First-principles data

Cr20O29S [C2]; r²SCAN+U; magnetization M 0.00 μB/atom